Relaxed structures from a DFT study of a neutral Al atom on Si's site in clean Si(001)-2×1, strained by +1.5% in its plane

They can include metastable forms and reference structures, such as a clean host or a free molecule. Learned potentials proposed many of the starting structures, and made any amorphous part.

A slab (AlH32Si223, net moment 3 μB), relaxed in r2SCAN+rVV10 with the first 64 atoms held:
256
Lattice="15.6054 0 0 0 15.6054 0 0 0 30" pbc="T T F"
H 1.144 1.951 6
H 2.758 1.951 6
H 5.045 1.951 6
H 6.659 1.951 6
H 8.946 1.951 6
H 10.56 1.951 6
H 12.848 1.951 6
H 14.462 1.951 6
H 1.144 5.852 6
H 2.758 5.852 6
H 5.045 5.852 6
H 6.659 5.852 6
H 8.946 5.852 6
H 10.56 5.852 6
H 12.848 5.852 6
H 14.462 5.852 6
H 1.144 9.753 6
H 2.758 9.753 6
H 5.045 9.753 6
H 6.659 9.753 6
H 8.946 9.753 6
H 10.56 9.753 6
H 12.848 9.753 6
H 14.462 9.753 6
H 1.144 13.655 6
H 2.758 13.655 6
H 5.045 13.655 6
H 6.659 13.655 6
H 8.946 13.655 6
H 10.56 13.655 6
H 12.848 13.655 6
H 14.462 13.655 6
Si 0 1.951 6.955
Si 3.901 1.951 6.955
Si 7.803 1.951 6.955
Si 11.704 1.951 6.955
Si 0 5.852 6.955
Si 3.901 5.852 6.955
Si 7.803 5.852 6.955
Si 11.704 5.852 6.955
Si 0 9.753 6.955
Si 3.901 9.753 6.955
Si 7.803 9.753 6.955
Si 11.704 9.753 6.955
Si 0 13.655 6.955
Si 3.901 13.655 6.955
Si 7.803 13.655 6.955
Si 11.704 13.655 6.955
Si 0 0 8.3
Si 3.901 0 8.3
Si 7.803 0 8.3
Si 11.704 0 8.3
Si 0 3.901 8.3
Si 3.901 3.901 8.3
Si 7.803 3.901 8.3
Si 11.704 3.901 8.3
Si 0 7.803 8.3
Si 3.901 7.803 8.3
Si 7.803 7.803 8.3
Si 11.704 7.803 8.3
Si 0 11.704 8.3
Si 3.901 11.704 8.3
Si 7.803 11.704 8.3
Si 11.704 11.704 8.3
Si 1.95 0 9.639
Si 5.853 0 9.647
Si 9.753 0 9.639
Si 13.654 0 9.647
Si 1.951 3.902 9.639
Si 5.853 3.902 9.646
Si 9.754 3.902 9.639
Si 13.654 3.902 9.646
Si 1.951 7.803 9.638
Si 5.853 7.803 9.646
Si 9.753 7.803 9.638
Si 13.654 7.803 9.646
Si 1.951 11.704 9.639
Si 5.853 11.704 9.646
Si 9.754 11.704 9.639
Si 13.654 11.704 9.646
Si 1.95 1.951 10.978
Si 5.855 1.951 10.993
Si 9.753 1.951 10.979
Si 13.652 1.951 10.993
Si 1.951 5.853 10.979
Si 5.854 5.853 10.992
Si 9.753 5.853 10.979
Si 13.653 5.853 10.992
Si 1.951 9.753 10.978
Si 5.854 9.753 10.992
Si 9.753 9.753 10.979
Si 13.653 9.753 10.992
Si 1.95 13.654 10.978
Si 5.854 13.654 10.993
Si 9.753 13.654 10.979
Si 13.652 13.654 10.993
Si 0.006 1.951 12.327
Si 3.895 1.951 12.327
Si 7.813 1.953 12.332
Si 11.694 1.953 12.332
Si 0.007 5.853 12.327
Si 3.895 5.854 12.327
Si 7.812 5.853 12.331
Si 11.694 5.854 12.331
Si 0.007 9.751 12.326
Si 3.895 9.752 12.327
Si 7.813 9.752 12.33
Si 11.694 9.751 12.331
Si 0.006 13.654 12.327
Si 3.895 13.655 12.327
Si 7.813 13.652 12.332
Si 11.694 13.653 12.332
Si 0.013 -0.001 13.67
Si 3.895 0 13.67
Si 7.821 0 13.672
Si 11.694 0 13.673
Si 0.006 3.903 13.669
Si 3.89 3.902 13.669
Si 7.815 3.904 13.677
Si 11.684 3.905 13.675
Si 0.011 7.802 13.672
Si 3.896 7.803 13.673
Si 7.821 7.802 13.676
Si 11.692 7.803 13.678
Si 0.006 11.701 13.669
Si 3.89 11.704 13.669
Si 7.815 11.7 13.677
Si 11.684 11.701 13.675
Si 1.955 0 15.037
Si 5.859 0 14.987
Si 9.758 0 15.046
Si 13.658 0 14.989
Si 1.948 3.903 15.032
Si 5.85 3.905 14.99
Si 13.648 3.908 14.987
Si 1.953 7.803 15.036
Si 5.859 7.803 14.992
Si 13.657 7.803 14.994
Si 1.947 11.703 15.032
Si 5.849 11.701 14.99
Si 13.648 11.697 14.987
Si 9.75 3.913 15.055
Si 9.756 7.803 15.053
Si 9.749 11.693 15.055
Si 5.856 1.951 16.318
Si 13.655 1.956 16.314
Si 5.859 5.853 16.326
Si 13.644 5.853 16.329
Si 5.859 9.752 16.326
Si 13.643 9.752 16.329
Si 13.655 13.648 16.315
Si 5.856 13.654 16.318
Si 1.953 1.954 16.386
Si 9.754 1.955 16.399
Si 1.95 5.85 16.387
Si 9.752 5.862 16.422
Si 9.751 9.744 16.422
Si 1.95 9.755 16.387
Si 1.953 13.651 16.386
Si 9.754 13.65 16.398
Si 3.942 1.953 17.693
Si 7.764 1.955 17.705
Si 11.748 1.96 17.7
Si 15.569 1.956 17.689
Si 3.938 5.854 17.692
Si 7.757 5.874 17.728
Si 11.744 5.877 17.73
Si 15.566 5.852 17.692
Si 7.757 9.732 17.727
Si 11.743 9.727 17.731
Si 3.938 9.751 17.692
Si 15.566 9.755 17.692
Si 11.748 13.644 17.7
Si 3.942 13.652 17.693
Si 7.764 13.651 17.705
Si 15.569 13.65 17.69
Si 3.937 0 19.03
Si 7.736 0 19.044
Si 11.759 -0.001 19.026
Si 15.539 0 19.02
Si 3.981 3.905 19.033
Si 7.763 3.908 19.049
Si 11.78 3.912 19.05
Si 15.576 3.903 19.038
Si 3.906 7.803 19.037
Si 15.539 7.803 19.029
Si 3.982 11.7 19.033
Si 7.763 11.698 19.049
Si 15.575 11.703 19.039
Si 7.685 7.803 19.103
Si 11.743 7.802 19.119
Si 11.779 11.693 19.051
Si 9.757 15.603 20.248
Si 1.925 0 20.251
Si 9.775 3.85 20.269
Si 1.985 3.902 20.257
Si 1.911 7.803 20.256
Si 1.985 11.704 20.258
Si 9.774 11.751 20.271
Si 5.821 0 20.489
Si 13.648 0 20.479
Si 5.872 3.903 20.504
Si 13.687 3.902 20.5
Si 5.769 7.803 20.495
Al 9.693 7.798 20.475
Si 13.665 7.803 20.488
Si 5.872 11.703 20.504
Si 13.687 11.704 20.501
Si 1.955 1.949 21.566
Si 9.752 1.912 21.552
Si 1.948 5.853 21.57
Si 1.948 9.753 21.57
Si 1.955 13.657 21.566
Si 9.75 13.689 21.553
Si 9.734 9.957 21.75
Si 9.733 5.639 21.752
Si 5.839 1.946 21.876
Si 13.689 1.943 21.873
Si 5.811 5.859 21.889
Si 13.697 5.859 21.879
Si 5.812 9.748 21.89
Si 13.696 9.747 21.879
Si 5.839 13.659 21.877
Si 13.688 13.664 21.873
Si 0.135 1.842 23.11
Si 7.92 1.859 23.052
Si 11.615 1.991 23.06
Si 3.78 2.051 23.106
Si 3.762 5.748 23.118
Si 11.668 5.805 23.141
Si 0.135 5.956 23.12
Si 0.135 9.649 23.12
Si 11.668 9.803 23.143
Si 3.762 9.86 23.118
Si 3.78 13.555 23.107
Si 11.614 13.62 23.061
Si 0.135 13.764 23.111
Si 7.919 13.75 23.056
Si 7.821 5.998 23.191
Si 7.823 9.613 23.19
Si 10.646 7.805 23.737
Si 2.902 0 23.836
Si 10.665 0.003 23.799
Si 1.004 3.897 23.84
Si 8.643 3.951 23.81
Si 2.892 7.804 23.848
Si 1.003 11.708 23.841
Si 8.639 11.66 23.818
Si 10.945 3.893 24.287
Si 10.943 11.717 24.285
Si 0.678 0 24.536
Si 8.45 0.003 24.502
Si 3.226 3.894 24.526
Si 0.67 7.803 24.541
Si 3.226 11.713 24.528
Si 8.467 7.805 24.594

A slab (AlH32Si223, net moment 1 μB), relaxed in r2SCAN+rVV10 with the first 64 atoms held:
256
Lattice="15.6054 0 0 0 15.6054 0 0 0 30" pbc="T T F"
H 1.144 1.951 6
H 2.758 1.951 6
H 5.045 1.951 6
H 6.659 1.951 6
H 8.946 1.951 6
H 10.56 1.951 6
H 12.848 1.951 6
H 14.462 1.951 6
H 1.144 5.852 6
H 2.758 5.852 6
H 5.045 5.852 6
H 6.659 5.852 6
H 8.946 5.852 6
H 10.56 5.852 6
H 12.848 5.852 6
H 14.462 5.852 6
H 1.144 9.753 6
H 2.758 9.753 6
H 5.045 9.753 6
H 6.659 9.753 6
H 8.946 9.753 6
H 10.56 9.753 6
H 12.848 9.753 6
H 14.462 9.753 6
H 1.144 13.655 6
H 2.758 13.655 6
H 5.045 13.655 6
H 6.659 13.655 6
H 8.946 13.655 6
H 10.56 13.655 6
H 12.848 13.655 6
H 14.462 13.655 6
Si 0 1.951 6.955
Si 3.901 1.951 6.955
Si 7.803 1.951 6.955
Si 11.704 1.951 6.955
Si 0 5.852 6.955
Si 3.901 5.852 6.955
Si 7.803 5.852 6.955
Si 11.704 5.852 6.955
Si 0 9.753 6.955
Si 3.901 9.753 6.955
Si 7.803 9.753 6.955
Si 11.704 9.753 6.955
Si 0 13.655 6.955
Si 3.901 13.655 6.955
Si 7.803 13.655 6.955
Si 11.704 13.655 6.955
Si 0 0 8.3
Si 3.901 0 8.3
Si 7.803 0 8.3
Si 11.704 0 8.3
Si 0 3.901 8.3
Si 3.901 3.901 8.3
Si 7.803 3.901 8.3
Si 11.704 3.901 8.3
Si 0 7.803 8.3
Si 3.901 7.803 8.3
Si 7.803 7.803 8.3
Si 11.704 7.803 8.3
Si 0 11.704 8.3
Si 3.901 11.704 8.3
Si 7.803 11.704 8.3
Si 11.704 11.704 8.3
Si 5.853 0 9.647
Si 9.753 0 9.64
Si 1.95 3.901 9.639
Si 5.852 3.902 9.648
Si 9.753 3.902 9.64
Si 13.655 3.901 9.646
Si 1.95 7.803 9.639
Si 5.852 7.802 9.648
Si 9.754 7.802 9.64
Si 13.655 7.803 9.646
Si 1.949 11.707 9.637
Si 5.852 11.704 9.647
Si 9.752 11.704 9.639
Si 13.656 11.707 9.644
Si 1.95 15.603 9.637
Si 13.656 15.603 9.644
Si 1.948 1.946 10.975
Si 13.658 1.946 10.987
Si 5.853 1.95 10.995
Si 9.752 1.95 10.981
Si 1.952 5.853 10.981
Si 5.854 5.852 10.995
Si 9.752 5.852 10.982
Si 13.654 5.852 10.993
Si 1.947 9.757 10.974
Si 5.853 9.753 10.994
Si 9.752 9.754 10.98
Si 13.658 9.758 10.987
Si 1.951 13.655 10.981
Si 5.853 13.655 10.994
Si 9.752 13.655 10.98
Si 13.653 13.655 10.994
Si 0.008 1.949 12.329
Si 3.888 1.946 12.322
Si 11.703 1.945 12.321
Si 7.811 1.956 12.336
Si 0.007 5.852 12.331
Si 3.894 5.852 12.331
Si 7.812 5.852 12.335
Si 11.697 5.852 12.33
Si 7.811 9.747 12.335
Si 0.007 9.753 12.328
Si 3.888 9.759 12.321
Si 11.702 9.76 12.32
Si 0.007 13.655 12.331
Si 3.894 13.654 12.332
Si 7.811 13.655 12.334
Si 11.694 13.654 12.332
Si 0.007 0 13.676
Si 3.886 0 13.673
Si 7.81 0.002 13.677
Si 11.685 0.001 13.674
Si 0.016 3.899 13.674
Si 3.89 3.891 13.664
Si 7.82 3.904 13.684
Si 11.7 3.89 13.663
Si 0.008 7.804 13.675
Si 3.884 7.814 13.662
Si 7.813 7.799 13.685
Si 11.692 7.815 13.661
Si 0.015 11.704 13.674
Si 3.894 11.703 13.675
Si 7.818 11.701 13.675
Si 11.693 11.704 13.675
Si 1.947 0 15.044
Si 5.846 0.004 14.996
Si 9.747 0.004 15.05
Si 13.645 0.001 14.992
Si 1.956 3.902 15.042
Si 5.843 3.908 14.985
Si 9.776 3.908 15.037
Si 13.659 3.902 14.989
Si 1.949 7.8 15.039
Si 5.834 7.799 14.986
Si 9.769 7.796 15.037
Si 13.646 7.802 14.99
Si 1.955 11.702 15.043
Si 5.858 11.699 14.996
Si 9.755 11.699 15.049
Si 13.658 11.703 14.991
Si 5.852 1.959 16.325
Si 13.65 1.953 16.324
Si 5.813 5.853 16.304
Si 13.671 5.852 16.327
Si 5.858 9.747 16.329
Si 13.652 9.754 16.325
Si 5.851 13.654 16.324
Si 13.652 13.655 16.324
Si 1.952 1.951 16.398
Si 9.744 1.959 16.402
Si 1.946 5.852 16.402
Si 9.805 5.852 16.38
Si 1.954 9.749 16.395
Si 9.747 9.745 16.403
Si 1.951 13.653 16.398
Si 9.748 13.654 16.401
Si 7.756 1.936 17.722
Si 3.942 1.954 17.706
Si 11.736 1.955 17.706
Si 15.564 1.95 17.7
Si 3.931 5.852 17.69
Al 7.778 5.857 17.729
Si 11.763 5.852 17.69
Si 15.573 5.855 17.7
Si 3.943 9.747 17.704
Si 15.567 9.745 17.698
Si 7.764 9.765 17.729
Si 11.738 9.753 17.706
Si 3.941 13.651 17.707
Si 7.759 13.653 17.713
Si 11.739 13.653 17.707
Si 15.564 13.652 17.703
Si 3.978 -0.001 19.044
Si 11.779 0.002 19.045
Si 15.573 -0.001 19.045
Si 3.934 3.906 19.048
Si 15.527 3.903 19.039
Si 3.989 7.797 19.046
Si 11.786 7.801 19.045
Si 3.93 11.697 19.048
Si 15.528 11.694 19.037
Si 7.754 15.596 19.048
Si 7.699 3.84 19.094
Si 11.729 3.906 19.053
Si 15.578 7.8 19.053
Si 7.765 7.864 19.112
Si 7.714 11.715 19.052
Si 11.734 11.705 19.056
Si 1.981 -0.001 20.268
Si 9.773 0.016 20.263
Si 1.918 3.901 20.265
Si 9.709 3.907 20.28
Si 1.991 7.804 20.269
Si 9.798 7.846 20.287
Si 1.916 11.698 20.267
Si 9.714 11.714 20.279
Si 5.808 3.883 20.531
Si 13.629 3.907 20.498
Si 5.87 7.825 20.535
Si 13.683 7.8 20.509
Si 5.812 11.693 20.517
Si 13.633 11.686 20.5
Si 5.868 15.603 20.519
Si 13.68 15.603 20.501
Si 9.751 1.95 21.6
Si 1.949 1.951 21.582
Si 1.949 5.851 21.581
Si 9.752 5.874 21.579
Si 1.951 9.752 21.589
Si 9.777 9.787 21.623
Si 1.944 13.651 21.576
Si 9.731 13.687 21.582
Si 5.804 1.945 21.919
Si 13.69 1.955 21.882
Si 13.661 5.849 21.901
Si 5.838 5.853 21.904
Si 13.668 9.745 21.908
Si 5.82 9.754 21.931
Si 5.816 13.644 21.902
Si 13.688 13.641 21.874
Si 3.755 1.832 23.148
Si 11.636 1.911 23.102
Si 0.129 2.056 23.126
Si 7.882 2.063 23.112
Si 0.121 5.748 23.12
Si 7.911 5.763 23.115
Si 3.773 5.947 23.128
Si 11.59 5.953 23.117
Si 7.907 9.833 23.127
Si 0.125 9.853 23.128
Si 0.123 13.542 23.12
Si 7.879 13.522 23.116
Si 11.618 13.639 23.063
Si 3.755 13.743 23.131
Si 11.625 9.618 23.171
Si 3.764 9.652 23.155
Si 2.888 3.896 23.86
Si 10.692 3.924 23.853
Si 0.994 7.798 23.858
Si 8.804 7.796 23.863
Si 10.705 11.626 23.869
Si 2.872 11.696 23.874
Si 0.984 15.599 23.854
Si 8.623 15.591 23.877
Si 10.914 15.573 24.2
Si 0.661 3.904 24.544
Si 8.464 3.907 24.514
Si 3.215 7.79 24.549
Si 8.461 11.683 24.533
Si 11.039 7.773 24.565
Si 0.644 11.702 24.554
Si 3.202 15.587 24.553

A slab (AlH32Si223, net moment 1 μB), relaxed in r2SCAN+rVV10 with the first 64 atoms held:
256
Lattice="15.6054 0 0 0 15.6054 0 0 0 30" pbc="T T F"
H 1.144 1.951 6
H 2.758 1.951 6
H 5.045 1.951 6
H 6.659 1.951 6
H 8.946 1.951 6
H 10.56 1.951 6
H 12.848 1.951 6
H 14.462 1.951 6
H 1.144 5.852 6
H 2.758 5.852 6
H 5.045 5.852 6
H 6.659 5.852 6
H 8.946 5.852 6
H 10.56 5.852 6
H 12.848 5.852 6
H 14.462 5.852 6
H 1.144 9.753 6
H 2.758 9.753 6
H 5.045 9.753 6
H 6.659 9.753 6
H 8.946 9.753 6
H 10.56 9.753 6
H 12.848 9.753 6
H 14.462 9.753 6
H 1.144 13.655 6
H 2.758 13.655 6
H 5.045 13.655 6
H 6.659 13.655 6
H 8.946 13.655 6
H 10.56 13.655 6
H 12.848 13.655 6
H 14.462 13.655 6
Si 0 1.951 6.955
Si 3.901 1.951 6.955
Si 7.803 1.951 6.955
Si 11.704 1.951 6.955
Si 0 5.852 6.955
Si 3.901 5.852 6.955
Si 7.803 5.852 6.955
Si 11.704 5.852 6.955
Si 0 9.753 6.955
Si 3.901 9.753 6.955
Si 7.803 9.753 6.955
Si 11.704 9.753 6.955
Si 0 13.655 6.955
Si 3.901 13.655 6.955
Si 7.803 13.655 6.955
Si 11.704 13.655 6.955
Si 0 0 8.3
Si 3.901 0 8.3
Si 7.803 0 8.3
Si 11.704 0 8.3
Si 0 3.901 8.3
Si 3.901 3.901 8.3
Si 7.803 3.901 8.3
Si 11.704 3.901 8.3
Si 0 7.803 8.3
Si 3.901 7.803 8.3
Si 7.803 7.803 8.3
Si 11.704 7.803 8.3
Si 0 11.704 8.3
Si 3.901 11.704 8.3
Si 7.803 11.704 8.3
Si 11.704 11.704 8.3
Si 5.852 0 9.647
Si 9.753 0 9.64
Si 1.951 3.901 9.639
Si 5.852 3.902 9.647
Si 9.754 3.902 9.64
Si 13.655 3.901 9.646
Si 1.95 7.803 9.639
Si 5.852 7.802 9.648
Si 9.753 7.802 9.64
Si 13.655 7.803 9.646
Si 1.95 11.706 9.637
Si 5.853 11.704 9.647
Si 9.753 11.704 9.64
Si 13.656 11.707 9.644
Si 1.949 15.602 9.636
Si 13.656 15.603 9.644
Si 1.947 1.946 10.973
Si 13.658 1.947 10.987
Si 5.853 1.95 10.994
Si 9.753 1.95 10.98
Si 1.951 5.852 10.98
Si 5.853 5.852 10.995
Si 9.753 5.852 10.982
Si 13.654 5.852 10.993
Si 1.948 9.757 10.975
Si 5.853 9.754 10.995
Si 9.752 9.754 10.981
Si 13.658 9.758 10.987
Si 1.95 13.654 10.981
Si 5.853 13.655 10.994
Si 9.752 13.655 10.981
Si 13.654 13.655 10.994
Si 3.886 1.944 12.32
Si 11.703 1.945 12.321
Si 0.008 1.951 12.328
Si 7.812 1.956 12.335
Si 0.008 5.852 12.33
Si 3.893 5.852 12.331
Si 7.811 5.851 12.335
Si 11.697 5.853 12.33
Si 7.811 9.748 12.336
Si 0.007 9.755 12.328
Si 3.888 9.758 12.323
Si 11.702 9.76 12.321
Si 0.007 13.655 12.331
Si 3.894 13.656 12.332
Si 7.811 13.654 12.334
Si 11.694 13.656 12.332
Si 0.015 0.001 13.673
Si 3.894 0.001 13.675
Si 7.818 0.002 13.675
Si 11.694 0.002 13.675
Si 0.009 3.901 13.675
Si 3.88 3.889 13.66
Si 7.812 3.904 13.685
Si 11.692 3.89 13.661
Si 0.015 7.805 13.674
Si 3.892 7.813 13.665
Si 7.82 7.798 13.684
Si 11.699 7.815 13.663
Si 0.007 11.704 13.676
Si 3.886 11.705 13.673
Si 7.81 11.701 13.677
Si 11.685 11.704 13.674
Si 1.955 0.004 15.044
Si 5.858 0.003 14.996
Si 9.756 0.005 15.05
Si 13.659 0.002 14.991
Si 1.948 3.907 15.042
Si 5.828 3.902 14.98
Si 9.769 3.909 15.036
Si 13.648 3.904 14.988
Si 1.956 7.804 15.04
Si 5.846 7.794 14.988
Si 9.776 7.797 15.037
Si 13.658 7.803 14.99
Si 1.947 11.706 15.044
Si 5.846 11.698 14.996
Si 13.646 11.703 14.992
Si 9.747 11.699 15.05
Si 5.855 1.957 16.325
Si 13.654 1.954 16.322
Si 5.809 5.842 16.301
Si 13.669 5.852 16.329
Si 5.854 9.745 16.326
Si 13.649 9.752 16.327
Si 5.853 13.653 16.325
Si 13.654 13.655 16.323
Si 1.952 1.956 16.398
Si 9.749 1.96 16.402
Si 1.944 5.858 16.403
Si 9.804 5.851 16.38
Si 9.744 9.745 16.403
Si 1.951 9.754 16.397
Si 1.951 13.658 16.399
Si 9.751 13.655 16.401
Si 7.762 1.938 17.723
Si 3.943 1.958 17.705
Si 11.741 1.954 17.704
Si 15.565 1.96 17.702
Si 3.93 5.862 17.691
Al 7.773 5.854 17.723
Si 11.76 5.856 17.692
Si 15.57 5.861 17.702
Si 3.941 9.75 17.704
Si 11.734 9.749 17.708
Si 7.758 9.767 17.724
Si 15.564 9.757 17.701
Si 3.942 13.658 17.706
Si 7.762 13.653 17.714
Si 11.743 13.656 17.705
Si 15.565 13.659 17.706
Si 3.93 0.007 19.047
Si 11.741 0.003 19.048
Si 15.524 0.01 19.043
Si 3.982 3.916 19.04
Si 11.784 3.904 19.047
Si 15.577 3.912 19.047
Si 15.52 7.811 19.048
Si 3.978 11.703 19.041
Si 11.784 11.705 19.047
Si 15.574 11.705 19.048
Si 7.716 15.596 19.047
Si 7.759 3.835 19.107
Si 3.935 7.805 19.057
Si 11.723 7.797 19.057
Si 7.692 7.857 19.092
Si 7.763 11.711 19.054
Si 1.916 0.006 20.269
Si 1.987 3.907 20.267
Si 9.79 3.875 20.287
Si 1.915 7.81 20.27
Si 9.7 7.809 20.278
Si 1.983 11.705 20.269
Si 9.784 11.677 20.271
Si 9.722 15.587 20.264
Si 5.817 0.008 20.514
Si 13.628 0.011 20.51
Si 5.863 3.901 20.526
Si 13.686 3.919 20.503
Si 5.812 7.837 20.542
Si 13.619 7.815 20.511
Si 5.868 11.7 20.513
Si 13.684 11.705 20.506
Si 9.776 1.9 21.615
Si 1.95 1.957 21.583
Si 9.743 5.839 21.583
Si 1.947 5.858 21.582
Si 9.77 9.739 21.61
Si 1.95 9.759 21.591
Si 9.765 13.638 21.572
Si 1.943 13.658 21.577
Si 5.79 1.962 21.907
Si 13.681 1.973 21.895
Si 5.838 5.866 21.909
Si 13.659 5.867 21.901
Si 5.824 9.773 21.939
Si 13.658 9.763 21.911
Si 5.807 13.656 21.891
Si 13.671 13.658 21.887
Si 0.128 1.859 23.124
Si 7.87 1.97 23.089
Si 11.642 2.118 23.147
Si 3.77 5.767 23.128
Si 11.584 5.796 23.11
Si 0.118 5.965 23.124
Si 7.904 5.999 23.136
Si 0.119 9.659 23.128
Si 7.913 9.665 23.133
Si 11.601 9.888 23.147
Si 3.754 13.561 23.134
Si 11.606 13.571 23.095
Si 7.884 13.699 23.081
Si 0.119 13.76 23.116
Si 3.753 2.063 23.153
Si 3.763 9.883 23.155
Si 2.876 0.009 23.866
Si 10.893 0.052 23.882
Si 0.994 3.915 23.858
Si 8.816 3.979 23.86
Si 2.891 7.821 23.862
Si 10.704 7.843 23.862
Si 0.988 11.712 23.862
Si 8.825 11.695 23.859
Si 8.596 0.036 24.204
Si 0.648 0.002 24.538
Si 11.048 3.958 24.541
Si 0.665 7.811 24.541
Si 11.05 11.746 24.548
Si 3.216 3.924 24.552
Si 8.474 7.832 24.562
Si 3.206 11.726 24.567
